First-principles data

According to ωB97X-D3(BJ), gaseous Ru(iPrCp)2 (name: bis(isopropylcyclopentadienyl)ruthenium) has a Hirshfeld charge on the Ru atom of 0.30 e and a Hirshfeld charge on each isopropylcyclopentadienyl ligand of -0.15 e.
At the ωB97M-V//ωB97X-D3(BJ) level, the gas-phase dissociation ZnHCl⁻ → ZnH⁻ + Cl (remark: not checked against measurements) shows a dissociation energy at 0 K of 4.07 eV.
According to r2SCAN with semicore states, a Ga atom (bonded to 4 O at 1.81 to 1.84 Å) in amorphous In-Ga-Zn oxide (In:Ga:Zn = 1:1:4) (defect-free, quenched sample 4) (remark: such values missed their lab check; a learned potential made the glass) has a quadrupole coupling C_Q of ⁷¹Ga of -12.7 MHz.
At the DD-PBE0 on HSE06 geometries level, Ru in an interstitial position in m-hafnium dioxide (charge +1, spin 1/2, about Ci symmetry, nucleus: Hf with 7 O at 2.03 to 2.28 Å, 3.3 Å from the atom with the most spin, mean of 2 alike) (remark: hardly checked against measurements for such a metal; the isotropic part lacks core polarization) shows an isotropic ¹⁷⁷Hf hyperfine coupling a of -1.11 MHz and an axial ¹⁷⁷Hf hyperfine coupling b (A∥ = a + 2b) of -0.07 MHz.
According to PBE0-D3(BJ), the gas-phase reaction GaH2(nPr) → GaH2 + nPr (remark: not checked against measurements) has a bond dissociation enthalpy at 298 K of 288.2 kJ/mol and a reaction entropy at 298 K and 1 bar of 167 J/(mol K).
At the r2SCAN+rVV10 level, perovskite BaTiO₃ with 2 substitutional Y_Ti and 1 V_O in 8 formula units (lowest-energy config. found, stress = 0, SG P1, pseudocubic a ≤ b ≤ c) (remark: not checked against measurements; includes local shifts around the defects) shows a mean polar displacement of Ti along a of 0.124 Å, a mean polar displacement of Ti along b of 0.124 Å, a mean polar displacement of Ti along c of 0.058 Å and an ionic polarization from formal charges of 18.1 μC/cm².
At the PBE0-D3(BJ) level, gaseous BF3 shows a dipole moment of 0.00 D, a HOMO energy of -12.24 eV, a calculated HOMO-LUMO gap of 11.96 eV, a zero-point energy of 32.9 kJ/mol and a standard entropy at 298 K of 255 J/(mol K).
At the r2SCAN on HSE06 geometries level, the Al–Pt complex (Al_Si–Pt_Si) in c-silicon (charge 0, spin 1/2, about C1 symmetry, nucleus: Si with 3 Si at 2.34 to 2.36 Å and 1 Al at 2.43 Å, 6.07 Å from the atom with the most spin) (remark: the isotropic part lacks core polarization) shows an isotropic ²⁹Si hyperfine coupling a of -32.2 MHz and an axial ²⁹Si hyperfine coupling b (A∥ = a + 2b) of -6.30 MHz.
At the a mean-field microkinetic model on r2SCAN+rVV10//rev-vdW-DF2 (worse than guessing on published processes) level, thermal ALD of Ir on Ir(211) from Ir(MeCp)(chd), then NH3 (doses: 10 Pa for 2 s then 100 Pa for 10 s, with 5 s purges, chd: 1,3-cyclohexadiene) (remark: this model missed its lab check; every site acts as a step edge in the model; the precursor already loosens a ligand as it lands; the model has no sink for the precursor's carbon, so any that stays limits growth; self-limited growth, with solid C favoured; growth that counts as self-limited may still rise with the dose) shows a net Ir growth per cycle (300 °C) of 5.9 atoms/nm².
At the r²SCAN level, an O atom (neighbours Ga at 1.88 Å (which has 4 O), Zn at 2.01 Å (4 O), Ga at 2.05 Å (6 O), Ga at 2.17 Å (4 O); 2.97 Å from the defect) at an O vacancy holding one H (charge 0; as H on metal; the missing O was bonded to 3 Ga and 1 Zn; nearest metals Ga at 1.6 Å, Ga at 1.9 Å, Ga at 2.3 Å, Zn at 2.7 Å and Ga at 3.4 Å) in a-GaZnO (Ga:Zn = 5:1) (remark: a learned potential made the glass; this form is never the stable one in HSE06) shows a net s spin on the atom (in its PAW sphere) of 0.004 electrons and a net p spin on the atom (in its PAW sphere) of 0.038 electrons.
At the HSE06 on r2SCAN geometries level, a Zn atom (neighbours O at 1.94, 1.97, 1.99 and 2.04 Å; nearest metal Ga at 2.80 Å; 5.52 Å from the defect) at an O vacancy holding one H (charge 0; as H on metal; the missing O was bonded to 1 In, 1 Ga and 2 Zn; nearest metals Ga at 1.9 Å, Zn at 2.4 Å, Zn at 2.5 Å, In at 2.9 Å and Ga at 3.4 Å) in amorphous phase of InGaZnO₄ (270 K/ps quench) (remark: not checked against measurements; a learned potential made the glass; the isotropic part lacks core polarization; this form is never the stable one in HSE06) shows an isotropic ⁶⁷Zn hyperfine coupling of -2.6 MHz, a principal ⁶⁷Zn hyperfine value (smallest in size) of 1.5 MHz, a principal ⁶⁷Zn hyperfine value (middle in size) of -4.2 MHz and a principal ⁶⁷Zn hyperfine value (largest in size) of -5.0 MHz.
According to r2SCAN+rVV10, the P21/c monoclinic phase of Hf₀.₅Zr₀.₅O₂ with Y dopants at 6.25% of cation sites and charge-neutralizing O vacancies at 1.56% of sites (in-plane lattice fixed to the polar phase's (001) plane at -1% biaxial strain, most stable orientation of this phase, one Hf₁₅Zr₁₅Y₂O₆₃ special quasirandom structure) (remark: not checked against measurements) has a mean static permittivity (at fixed strain) of 17.6, a static permittivity normal to the film (at fixed strain, with its long axis along the film's normal and its twofold axis in the film's plane) of 15.3, a mean optical permittivity of 4.67, a lowest principal static permittivity (at fixed strain) of 15.0, a middle principal static permittivity (at fixed strain) of 18.6 and a highest principal static permittivity (at fixed strain) of 19.2.
According to r2SCAN+rVV10, the reaction O-H* + HfCl4 → O-HfCl3* + HCl (first ligand exchange) on hydroxylated α-Al2O3(1-102), with 4.1 terminal OH and 4.1 bridging OH per nm² (A = 1.22 nm² per surface cell) (remark: this method missed its lab check on barriers) has an activation barrier (from an intermediate) of 1.70 eV, a transition-state energy (relative to the separated reactants) of -2.09 eV, a reverse barrier (from an intermediate) of 1.69 eV and an overall barrier (largest rise from any state to a later one, desorption included) of 1.89 eV.
According to RPBE//r2SCAN+rVV10, the etch step (*CH2)(*O)2SiF + HF(g) + H2O(g) → (*CH2)(*O)SiF2 + *OH + H2O(g) (HF breaking the Si-O back bond, with H2O as the proton's relay; CH2 in place of one of the site's O neighbours) on hydroxylated (101) face of α-cristobalite (SiO₂) bearing 4.9 Q³ silanols per nm² (simulation cell of 1.63 nm²) (remark: not checked against measurements; a better way to the gas may need less) has a desorption energy of the gaseous product of 0.13 eV.
At the LAK + defect scattering theory level, P on Ta's site in Ta (Im-3m) shows a residual resistivity in the dilute limit of 6.32 μΩ cm per at.%.
According to rev-vdW-DF2//r2SCAN+rVV10, the reaction C3H9Si* + H2 → C3H10Si + H* at a full inhibitor layer of (dimethylamino)trimethylsilane (bound by SiMe3(NMe2) + H* → SiC3H9* + C2H7N; 2.0 per nm²) on β-Si3N4(0001) with 6.0 OH and 6.0 NH per nm² (1.50 nm² cell) (remark: r2SCAN+rVV10 missed its lab check on layers' densities and losses; the slab has a lower form) has an activation barrier (from the adsorbed state) of 2.55 eV, a transition-state energy (relative to the separated reactants) of 2.52 eV, a reaction energy (from the separated reactants to the adsorbed products) of 0.97 eV, a reaction energy (from the separated reactants to the separated products) of 1.36 eV and a desorption energy of the gaseous product of 0.39 eV.